r2SCAN + spin-orbit coupling predicts that holes in TiSnO4 (I-4m2) has a (S²σ/τ)_max at T = 300 K of 15 ×10¹⁰ W/(m K² s), a (S²σ/τ)_max at T = 600 K of 26 ×10¹⁰ W/(m K² s) and a (S²σ/τ)_max at T = 900 K of 35 ×10¹⁰ W/(m K² s).

r2SCAN + spin-orbit coupling predicts that p-type transport in orthorhombic titanium trisulphide (Cmcm) (remark: The undoped crystal's own electrons and holes change the coefficient by 10 μV/K or more up to 10¹⁹ per cm³ at 600 K and up to 10¹⁹ at 900 K, and the second set's often at heavier doping and lower temperature too. Those values hang on the gap, and on giving electrons and holes the same relaxation time. r2SCAN usually makes a gap too narrow. HSE06 gives these bands a gap of 1.00 eV) has a (S²σ/τ)_max at T = 300 K of 6.9 ×10¹⁰ W/(m K² s), a (S²σ/τ)_max at T = 600 K of 19 ×10¹⁰ W/(m K² s) and a (S²σ/τ)_max at T = 900 K of 35 ×10¹⁰ W/(m K² s).